Simulation summary

- MoCoNi2 (Pmmn): DFT (r2SCAN) maximum on-site magnetic moment 1.52 Bohr magnetons, net magnetization 0.00 T, abs((N_↑ − N_↓)/(N_↑ + N_↓)) at EF 0.00 %, energetic preference for ferromagnetism over the lowest-lying alternative ordering -94 meV per magnetic atom
- HfTaC (P3m1, no. 156): DFT (r2SCAN) (remark: the magnetic order is undecided) maximum on-site magnetic moment 0.06 Bohr magnetons, net magnetization 0.09 T, abs((N_↑ − N_↓)/(N_↑ + N_↓)) at EF 26 %
- Co8Ir15Zn9 (P3m1, no. 156): DFT (r2SCAN) maximum on-site magnetic moment 2.17 Bohr magnetons, net magnetization 0.57 T, abs((N_↑ − N_↓)/(N_↑ + N_↓)) at EF 31 %, energetic preference for ferromagnetism over the lowest-lying alternative ordering 5 meV per magnetic atom
- MnInGaS4 (P3m1): r2SCAN+U+rVV10 maximum on-site magnetic moment 4.14 Bohr magnetons, net magnetization 0.00 T, abs((N_↑ − N_↓)/(N_↑ + N_↓)) at EF 0.00 %, energetic preference for ferromagnetism over the lowest-lying alternative ordering -71 meV per magnetic atom
- Ni7Pt2 (C2/m, no. 12): DFT (r2SCAN) maximum on-site magnetic moment 0.93 Bohr magnetons, net magnetization 0.69 T, abs((N_↑ − N_↓)/(N_↑ + N_↓)) at EF 64 %, energetic preference for ferromagnetism over the lowest-lying alternative ordering 21 meV per magnetic atom
- Ba4FeMo3O16 (P-4, no. 81): r2SCAN+U maximum on-site magnetic moment 1.45 Bohr magnetons, net magnetization 0.00 T, energetic preference for ferromagnetism over the lowest-lying alternative ordering -1 meV per magnetic atom
- Na2RuNbO6 (I212121): DFT (r2SCAN) maximum on-site magnetic moment 1.49 Bohr magnetons, net magnetization 0.00 T, energetic preference for ferromagnetism over the lowest-lying alternative ordering -34.3 meV per magnetic atom
- NaCu6Rh9O18 (C2/m, no. 12): DFT (r2SCAN) (remark: the magnetic order is undecided) maximum on-site magnetic moment 0.16 Bohr magnetons, net magnetization 0.00 T, abs((N_↑ − N_↓)/(N_↑ + N_↓)) at EF 0.00 %, energetic preference for ferromagnetism over the lowest-lying alternative ordering -1 meV per magnetic atom
- Hf3Ge7TcSiF32 (Pm, no. 6): r2SCAN+rVV10 (remark: the magnetic order is undecided) maximum on-site magnetic moment 3.46 Bohr magnetons, net magnetization 0.09 T, energetic preference for ferromagnetism over the lowest-lying alternative ordering 0.0 meV per magnetic atom
- Y2GaVO6 (P21/c): DFT (r2SCAN) maximum on-site magnetic moment 1.47 Bohr magnetons, net magnetization 0.00 T, energetic preference for ferromagnetism over the lowest-lying alternative ordering -12 meV per magnetic atom
- Sr5PtBi3 (P63/mcm, no. 193): r2SCAN+rVV10 (remark: the magnetic order is undecided) maximum on-site magnetic moment 0.04 Bohr magnetons, net magnetization 0.01 T, abs((N_↑ − N_↓)/(N_↑ + N_↓)) at EF 23 %, energetic preference for ferromagnetism over the lowest-lying alternative ordering 0.0 meV per magnetic atom
- Ta3Mo18Tc4S47 (P3, no. 143): r2SCAN+rVV10 (remark: the magnetic order is undecided) maximum on-site magnetic moment 2.74 Bohr magnetons, net magnetization 0.03 T, energetic preference for ferromagnetism over the lowest-lying alternative ordering 0.0 meV per magnetic atom